At the LAK on r2SCAN geometries level, an H on metal at interstitial H (charge -1) in low-density amorphous InGaZnO4 (4.75 g/cm³) (remark: such values missed their lab check, which had only other elements; a learned potential made the glass; some sites aren't minima in HSE06; some sites include a lasting rearrangement of the glass; most sites probably have a lower form) shows a magnitude of the ²H NQCC C_Q, 32-site average of 0.064 MHz, a ²H C_Q magnitude (min. of 32 sites) of 0.034 MHz, a ²H quadrupole coupling e²qQ/h (C_Q), largest magnitude among 32 sites of 0.096 MHz, a 1σ dispersion in the magnitude of C_Q (e²qQ/h) for ²H over 32 sites of 0.015 MHz, a size of the quadrupole coupling C_Q of ²H (mean over the 8 sites where it's bonded to 1 Ga) of 0.079 MHz and a size of the quadrupole coupling C_Q of ²H (mean over the 3 sites where it's bonded to 1 Ga and 1 Zn) of 0.064 MHz.
According to r²SCAN, an H on metal at interstitial H (charge -1) in In-Ga-Zn oxide (amorphous, 2:2:1 metal atomic ratio) (remark: such values missed their lab check, which had only other elements; a learned potential made the glass; some sites aren't minima in HSE06; some sites include a lasting rearrangement of the glass; most sites probably have a lower form) has a size of the quadrupole coupling C_Q of ²H (mean over the 4 sites where it's bonded to 1 In) of 0.057 MHz, a size of the quadrupole coupling C_Q of ²H (mean over the 8 sites where it's bonded to 2 In) of 0.055 MHz, a size of the quadrupole coupling C_Q of ²H (mean over the 4 sites where it's bonded to 1 In and 1 Ga) of 0.056 MHz and a size of the quadrupole coupling C_Q of ²H (mean over the 5 sites where it's bonded to 1 In and 1 Zn) of 0.059 MHz.
At the r²SCAN level, a hydroxyl's H at interstitial H (charge -1; with two electrons trapped on metals) in In-Ga-Zn oxide (amorphous, 5:1:6 metal atomic ratio) (remark: such values missed their lab check, which had only other elements; a learned potential made the glass; most sites may ionize in a larger cell; some sites aren't minima in HSE06; most sites include a lasting rearrangement of the glass; most sites are probably less stable than at charge +1) shows a ²H nuclear quadrupole coupling constant C_Q for H on O coordinated to 1 In and 2 Zn (mean absolute value, 4 sites) of 0.240 MHz.
At the LAK on r2SCAN geometries level, a hydroxyl's H at interstitial H (charge +1) in In-Ga-Zn oxide (amorphous, 2:1:2 metal atomic ratio) (remark: such values missed their lab check, which had only other elements; a learned potential made the glass; some sites aren't minima in HSE06; some sites include a lasting rearrangement of the glass) shows a magnitude of the ²H NQCC C_Q, 14-site average of 0.228 MHz, a ²H C_Q magnitude (min. of 14 sites) of 0.144 MHz, a ²H quadrupole coupling e²qQ/h (C_Q), largest magnitude among 14 sites of 0.299 MHz, a 1σ dispersion in the magnitude of C_Q (e²qQ/h) for ²H over 14 sites of 0.041 MHz, a ²H nuclear quadrupole coupling constant C_Q for H on O coordinated to 2 In and 1 Zn (mean absolute value, 3 sites) of 0.203 MHz and a ²H nuclear quadrupole coupling constant C_Q for H on O coordinated to 1 In and 1 Zn (mean absolute value, 3 sites) of 0.230 MHz.
At the r²SCAN level, an H on metal at an O vacancy holding one H (charge -1; with two electrons trapped on metals) in non-crystalline In-Ga oxide of metal composition In:Ga = 3:1 (remark: such values missed their lab check, which had only other elements; a learned potential made the glass; most sites may ionize in a larger cell; some sites include a lasting rearrangement of the glass; most sites are probably less stable than at charge +1) shows a magnitude of the ²H NQCC C_Q, 9-site average of 0.071 MHz, a ²H C_Q magnitude (min. of 9 sites) of 0.052 MHz, a ²H quadrupole coupling e²qQ/h (C_Q), largest magnitude among 9 sites of 0.094 MHz and a 1σ dispersion in the magnitude of C_Q (e²qQ/h) for ²H over 9 sites of 0.014 MHz.
According to LAK on r2SCAN geometries, an H on metal at interstitial H (charge -1) in amorphous In-Ga-Zn oxide (In:Ga:Zn = 1:3:2) (remark: such values missed their lab check, which had only other elements; a learned potential made the glass; some sites aren't minima in HSE06; some sites include a lasting rearrangement of the glass; most sites probably have a lower form) has a magnitude of the ²H NQCC C_Q, 20-site average of 0.064 MHz, a ²H C_Q magnitude (min. of 20 sites) of 0.037 MHz, a ²H quadrupole coupling e²qQ/h (C_Q), largest magnitude among 20 sites of 0.086 MHz, a 1σ dispersion in the magnitude of C_Q (e²qQ/h) for ²H over 20 sites of 0.015 MHz, a size of the quadrupole coupling C_Q of ²H (mean over the 4 sites where it's bonded to 1 Ga) of 0.077 MHz and a size of the quadrupole coupling C_Q of ²H (mean over the 3 sites where it's bonded to 1 Ga and 1 Zn) of 0.069 MHz.
At the HSE06 on r2SCAN geometries level, a hydroxyl's H at interstitial H (charge +1) in amorphous In-Ga-Zn oxide (In:Ga:Zn = 10:1:1) (remark: such values missed their lab check, which had only other elements; a learned potential made the glass; some sites aren't minima in HSE06; some sites include a lasting rearrangement of the glass) shows a size of the quadrupole coupling C_Q of ²H (mean over the 7 sites where its O is bonded to 3 In) of 0.228 MHz.
According to HSE06 on r2SCAN geometries, an H on metal at an O vacancy holding one H (charge +1) in non-crystalline In-Ga oxide of metal composition In:Ga = 1:5 (remark: such values missed their lab check, which had only other elements; a learned potential made the glass; some sites include a lasting rearrangement of the glass) has a magnitude of the ²H NQCC C_Q, 6-site average of 0.074 MHz, a ²H C_Q magnitude (min. of 6 sites) of 0.064 MHz, a ²H quadrupole coupling e²qQ/h (C_Q), largest magnitude among 6 sites of 0.084 MHz and a 1σ dispersion in the magnitude of C_Q (e²qQ/h) for ²H over 6 sites of 0.008 MHz.
According to r²SCAN, a hydroxyl's H at interstitial H (charge -1; with two electrons trapped on metals) in amorphous In2O3 (a-In2O3) (remark: such values missed their lab check, which had only other elements; a learned potential made the glass; most sites may ionize in a larger cell; some sites aren't minima in HSE06; most sites include a lasting rearrangement of the glass; most sites are probably less stable than at charge +1) has a magnitude of the ²H NQCC C_Q, 16-site average of 0.236 MHz, a ²H C_Q magnitude (min. of 16 sites) of 0.183 MHz, a ²H quadrupole coupling e²qQ/h (C_Q), largest magnitude among 16 sites of 0.291 MHz and a 1σ dispersion in the magnitude of C_Q (e²qQ/h) for ²H over 16 sites of 0.034 MHz.
According to LAK on r2SCAN geometries, a hydroxyl's H at interstitial H (charge -1; with two electrons trapped on metals) in In-Ga-Zn oxide (amorphous, 2:3:1 metal atomic ratio) (remark: such values missed their lab check, which had only other elements; a learned potential made the glass; some sites may ionize in a larger cell; some sites include a lasting rearrangement of the glass; most sites are probably less stable than at charge +1) has a magnitude of the ²H NQCC C_Q, 8-site average of 0.212 MHz, a ²H C_Q magnitude (min. of 8 sites) of 0.177 MHz, a ²H quadrupole coupling e²qQ/h (C_Q), largest magnitude among 8 sites of 0.278 MHz and a 1σ dispersion in the magnitude of C_Q (e²qQ/h) for ²H over 8 sites of 0.031 MHz.
At the LAK on r2SCAN geometries level, an H on metal at interstitial H (charge -1) in In-Ga-Zn oxide (amorphous, 1:2:1 metal atomic ratio) (remark: such values missed their lab check, which had only other elements; a learned potential made the glass; most sites include a lasting rearrangement of the glass; most sites probably have a lower form) shows a magnitude of the ²H NQCC C_Q, 15-site average of 0.061 MHz, a ²H C_Q magnitude (min. of 15 sites) of 0.032 MHz, a ²H quadrupole coupling e²qQ/h (C_Q), largest magnitude among 15 sites of 0.084 MHz, a 1σ dispersion in the magnitude of C_Q (e²qQ/h) for ²H over 15 sites of 0.015 MHz, a size of the quadrupole coupling C_Q of ²H (mean over the 6 sites where it's bonded to 1 Ga and 1 Zn) of 0.065 MHz and a size of the quadrupole coupling C_Q of ²H (mean over the 4 sites where it's bonded to 1 In and 1 Zn) of 0.055 MHz.
According to LAK on r2SCAN geometries, an H on metal at an O vacancy holding one H (charge -1; with two electrons trapped on metals) in non-crystalline In-Zn oxide of metal composition In:Zn = 1:3 (remark: such values missed their lab check, which had only other elements; a learned potential made the glass; most sites may ionize in a larger cell; some sites include a lasting rearrangement of the glass; most sites are probably less stable than at charge +1) has a magnitude of the ²H NQCC C_Q, 9-site average of 0.067 MHz, a ²H C_Q magnitude (min. of 9 sites) of 0.042 MHz, a ²H quadrupole coupling e²qQ/h (C_Q), largest magnitude among 9 sites of 0.085 MHz, a 1σ dispersion in the magnitude of C_Q (e²qQ/h) for ²H over 9 sites of 0.013 MHz, a size of the quadrupole coupling C_Q of ²H (mean over the 4 sites where it's bonded to 1 In and 1 Zn) of 0.072 MHz and a size of the quadrupole coupling C_Q of ²H (mean over the 4 sites where it's bonded to 2 Zn) of 0.064 MHz.
At the LAK on r2SCAN geometries level, a hydroxyl's H at interstitial H (charge +1) in In-Ga-Zn oxide (amorphous, 1:3:6 metal atomic ratio) (remark: such values missed their lab check, which had only other elements; a learned potential made the glass; some sites aren't minima in HSE06; some sites include a lasting rearrangement of the glass) shows a magnitude of the ²H NQCC C_Q, 15-site average of 0.229 MHz, a ²H C_Q magnitude (min. of 15 sites) of 0.134 MHz, a ²H quadrupole coupling e²qQ/h (C_Q), largest magnitude among 15 sites of 0.306 MHz, a 1σ dispersion in the magnitude of C_Q (e²qQ/h) for ²H over 15 sites of 0.060 MHz, a ²H nuclear quadrupole coupling constant C_Q for H on O coordinated to 1 Ga and 1 Zn (mean absolute value, 3 sites) of 0.256 MHz and a ²H nuclear quadrupole coupling constant C_Q for H on O coordinated to 1 In and 2 Zn (mean absolute value, 3 sites) of 0.209 MHz.
At the HSE06 on r2SCAN geometries level, a hydroxyl's H at interstitial H (charge +1) in amorphous Ga-Zn oxide (Ga:Zn = 5:1) (remark: such values missed their lab check, which had only other elements; a learned potential made the glass; some sites include a lasting rearrangement of the glass) shows a magnitude of the ²H NQCC C_Q, 8-site average of 0.238 MHz, a ²H C_Q magnitude (min. of 8 sites) of 0.110 MHz, a ²H quadrupole coupling e²qQ/h (C_Q), largest magnitude among 8 sites of 0.295 MHz and a 1σ dispersion in the magnitude of C_Q (e²qQ/h) for ²H over 8 sites of 0.064 MHz.
At the r²SCAN level, a hydroxyl's H at interstitial H (charge -1; with two electrons trapped on metals) in In-Ga-Zn oxide (amorphous, 3:1:1 metal atomic ratio) (remark: such values missed their lab check, which had only other elements; a learned potential made the glass; most sites may ionize in a larger cell; most sites include a lasting rearrangement of the glass; most sites are probably less stable than at charge +1) shows a magnitude of the ²H NQCC C_Q, 15-site average of 0.257 MHz, a ²H C_Q magnitude (min. of 15 sites) of 0.177 MHz, a ²H quadrupole coupling e²qQ/h (C_Q), largest magnitude among 15 sites of 0.301 MHz, a 1σ dispersion in the magnitude of C_Q (e²qQ/h) for ²H over 15 sites of 0.036 MHz, a size of the quadrupole coupling C_Q of ²H (mean over the 5 sites where its O is bonded to 2 In) of 0.276 MHz and a ²H nuclear quadrupole coupling constant C_Q for H on O coordinated to 2 In and 1 Zn (mean absolute value, 3 sites) of 0.229 MHz.
At the r²SCAN level, an H on metal at an O vacancy holding one H (charge +1) in non-crystalline Ga-Zn oxide of metal composition Ga:Zn = 1:5 (remark: such values missed their lab check, which had only other elements; a learned potential made the glass; some sites include a lasting rearrangement of the glass) shows a magnitude of the ²H NQCC C_Q, 6-site average of 0.060 MHz, a ²H C_Q magnitude (min. of 6 sites) of 0.036 MHz, a ²H quadrupole coupling e²qQ/h (C_Q), largest magnitude among 6 sites of 0.093 MHz and a 1σ dispersion in the magnitude of C_Q (e²qQ/h) for ²H over 6 sites of 0.021 MHz.
According to LAK on r2SCAN geometries, a hydroxyl's H at interstitial H (charge +1) in In-Ga-Zn oxide (amorphous, 5:1:3 metal atomic ratio) (remark: such values missed their lab check, which had only other elements; a learned potential made the glass; some sites aren't minima in HSE06; some sites include a lasting rearrangement of the glass) has a magnitude of the ²H NQCC C_Q, 16-site average of 0.226 MHz, a ²H C_Q magnitude (min. of 16 sites) of 0.178 MHz, a ²H quadrupole coupling e²qQ/h (C_Q), largest magnitude among 16 sites of 0.302 MHz, a 1σ dispersion in the magnitude of C_Q (e²qQ/h) for ²H over 16 sites of 0.049 MHz, a ²H nuclear quadrupole coupling constant C_Q for H on O coordinated to 2 In and 1 Zn (mean absolute value, 6 sites) of 0.245 MHz and a size of the quadrupole coupling C_Q of ²H (mean over the 5 sites where its O is bonded to 3 In) of 0.218 MHz.
According to HSE06 on r2SCAN geometries, an H on metal at interstitial H (charge -1) in In-Ga-Zn oxide (amorphous, 1:1:2 metal atomic ratio) (remark: such values missed their lab check, which had only other elements; a learned potential made the glass; some sites include a lasting rearrangement of the glass; most sites probably have a lower form) has a size of the quadrupole coupling C_Q of ²H (mean over the 4 sites where it's bonded to 2 Zn) of 0.048 MHz.
At the r²SCAN level, a hydroxyl's H at interstitial H (charge +1) in amorphous In-Ga-Zn oxide (In:Ga:Zn = 4:1:1) (remark: such values missed their lab check, which had only other elements; a learned potential made the glass; some sites aren't minima in HSE06; some sites include a lasting rearrangement of the glass) shows a size of the quadrupole coupling C_Q of ²H (mean over the 5 sites where its O is bonded to 3 In) of 0.238 MHz.
According to LAK on r2SCAN geometries, an H on metal at an O vacancy holding two H (charge +2) in amorphous In-Zn oxide (In:Zn = 1:1) (remark: such values missed their lab check, which had only other elements; a learned potential made the glass; some sites aren't minima in HSE06) has a magnitude of the ²H NQCC C_Q, 4-site average of 0.044 MHz, a ²H C_Q magnitude (min. of 4 sites) of 0.038 MHz, a ²H quadrupole coupling e²qQ/h (C_Q), largest magnitude among 4 sites of 0.051 MHz and a 1σ dispersion in the magnitude of C_Q (e²qQ/h) for ²H over 4 sites of 0.006 MHz.
At the HSE06 on r2SCAN geometries level, an H on metal at interstitial H (charge -1) in non-crystalline In-Zn oxide of metal composition In:Zn = 5:1 (remark: such values missed their lab check, which had only other elements; a learned potential made the glass; some sites include a lasting rearrangement of the glass; most sites probably have a lower form) shows a magnitude of the ²H NQCC C_Q, 8-site average of 0.048 MHz, a ²H C_Q magnitude (min. of 8 sites) of 0.027 MHz, a ²H quadrupole coupling e²qQ/h (C_Q), largest magnitude among 8 sites of 0.074 MHz and a 1σ dispersion in the magnitude of C_Q (e²qQ/h) for ²H over 8 sites of 0.013 MHz.
At the HSE06 on r2SCAN geometries level, an H on metal at an O vacancy holding two H (charge 0) in amorphous Ga2O3 (a-Ga2O3) (remark: such values missed their lab check, which had only other elements; a learned potential made the glass) shows a magnitude of the ²H NQCC C_Q, 8-site average of 0.079 MHz, a ²H C_Q magnitude (min. of 8 sites) of 0.052 MHz, a ²H quadrupole coupling e²qQ/h (C_Q), largest magnitude among 8 sites of 0.108 MHz and a 1σ dispersion in the magnitude of C_Q (e²qQ/h) for ²H over 8 sites of 0.018 MHz.
At the LAK on r2SCAN geometries level, an H on metal at interstitial H (charge -1) in non-crystalline Ga-Zn oxide of metal composition Ga:Zn = 1:1 (remark: such values missed their lab check, which had only other elements; a learned potential made the glass; some sites include a lasting rearrangement of the glass; most sites probably have a lower form) shows a magnitude of the ²H NQCC C_Q, 8-site average of 0.059 MHz, a ²H C_Q magnitude (min. of 8 sites) of 0.035 MHz, a ²H quadrupole coupling e²qQ/h (C_Q), largest magnitude among 8 sites of 0.083 MHz and a 1σ dispersion in the magnitude of C_Q (e²qQ/h) for ²H over 8 sites of 0.017 MHz.
At the r²SCAN level, a hydroxyl's H at interstitial H (charge +1) in non-crystalline In-Zn oxide of metal composition In:Zn = 1:2 (remark: such values missed their lab check, which had only other elements; a learned potential made the glass; some sites aren't minima in HSE06; some sites include a lasting rearrangement of the glass) shows a magnitude of the ²H NQCC C_Q, 8-site average of 0.218 MHz, a ²H C_Q magnitude (min. of 8 sites) of 0.134 MHz, a ²H quadrupole coupling e²qQ/h (C_Q), largest magnitude among 8 sites of 0.301 MHz and a 1σ dispersion in the magnitude of C_Q (e²qQ/h) for ²H over 8 sites of 0.061 MHz.
At the HSE06 on r2SCAN geometries level, a hydroxyl's H at interstitial H (charge -1; with two electrons trapped on metals) in amorphous In-Ga oxide (In:Ga = 1:1) (remark: such values missed their lab check, which had only other elements; a learned potential made the glass; some sites may ionize in a larger cell; some sites aren't minima in HSE06; most sites include a lasting rearrangement of the glass; most sites are probably less stable than at charge +1) shows a ²H nuclear quadrupole coupling constant C_Q for H on O coordinated to 1 In and 1 Ga (mean absolute value, 3 sites) of 0.249 MHz and a ²H nuclear quadrupole coupling constant C_Q for H on O coordinated to 1 In and 2 Ga (mean absolute value, 3 sites) of 0.215 MHz.
At the LAK on r2SCAN geometries level, a hydroxyl's H at interstitial H (charge -1; with two electrons trapped on metals) in In-Ga-Zn oxide (amorphous, 3:1:2 metal atomic ratio) (remark: such values missed their lab check, which had only other elements; a learned potential made the glass; most sites may ionize in a larger cell; some sites aren't minima in HSE06; some sites include a lasting rearrangement of the glass; most sites are probably less stable than at charge +1) shows a magnitude of the ²H NQCC C_Q, 20-site average of 0.250 MHz, a ²H C_Q magnitude (min. of 20 sites) of 0.139 MHz, a ²H quadrupole coupling e²qQ/h (C_Q), largest magnitude among 20 sites of 0.295 MHz, a 1σ dispersion in the magnitude of C_Q (e²qQ/h) for ²H over 20 sites of 0.034 MHz, a ²H nuclear quadrupole coupling constant C_Q for H on O coordinated to 2 In and 1 Zn (mean absolute value, 6 sites) of 0.263 MHz and a ²H nuclear quadrupole coupling constant C_Q for H on O coordinated to 1 In and 1 Ga (mean absolute value, 3 sites) of 0.274 MHz.
At the LAK on r2SCAN geometries level, an H on metal at an O vacancy holding one H (charge +1) in In-Ga-Zn oxide (amorphous, 1:1:4 metal atomic ratio) (remark: such values missed their lab check, which had only other elements; a learned potential made the glass; some sites include a lasting rearrangement of the glass) shows a magnitude of the ²H NQCC C_Q, 12-site average of 0.052 MHz, a ²H C_Q magnitude (min. of 12 sites) of 0.036 MHz, a ²H quadrupole coupling e²qQ/h (C_Q), largest magnitude among 12 sites of 0.099 MHz and a 1σ dispersion in the magnitude of C_Q (e²qQ/h) for ²H over 12 sites of 0.018 MHz.
According to LAK on r2SCAN geometries, a hydroxyl's H at an O vacancy holding two H (charge +2) in In-Ga-Zn oxide (amorphous, 4:2:3 metal atomic ratio) (remark: such values missed their lab check, which had only other elements; a learned potential made the glass) has a magnitude of the ²H NQCC C_Q, 6-site average of 0.240 MHz, a ²H C_Q magnitude (min. of 6 sites) of 0.120 MHz, a ²H quadrupole coupling e²qQ/h (C_Q), largest magnitude among 6 sites of 0.291 MHz and a 1σ dispersion in the magnitude of C_Q (e²qQ/h) for ²H over 6 sites of 0.068 MHz.
According to LAK on r2SCAN geometries, an H on metal at an O vacancy holding one H (charge +1) in In-Ga-Zn oxide (amorphous, 3:2:1 metal atomic ratio) (remark: such values missed their lab check, which had only other elements; a learned potential made the glass; some sites include a lasting rearrangement of the glass) has a magnitude of the ²H NQCC C_Q, 6-site average of 0.050 MHz, a ²H C_Q magnitude (min. of 6 sites) of 0.032 MHz, a ²H quadrupole coupling e²qQ/h (C_Q), largest magnitude among 6 sites of 0.072 MHz and a 1σ dispersion in the magnitude of C_Q (e²qQ/h) for ²H over 6 sites of 0.018 MHz.
At the LAK on r2SCAN geometries level, an H on metal at interstitial H (charge -1) in non-crystalline In-Ga oxide of metal composition In:Ga = 2:1 (remark: such values missed their lab check, which had only other elements; a learned potential made the glass; some sites include a lasting rearrangement of the glass; most sites probably have a lower form) shows a magnitude of the ²H NQCC C_Q, 8-site average of 0.056 MHz, a ²H C_Q magnitude (min. of 8 sites) of 0.036 MHz, a ²H quadrupole coupling e²qQ/h (C_Q), largest magnitude among 8 sites of 0.083 MHz and a 1σ dispersion in the magnitude of C_Q (e²qQ/h) for ²H over 8 sites of 0.017 MHz.